Simulation summary

1. LuCrRh6 (P4/mmm): LDA atomic volume 13.9 Å3/atom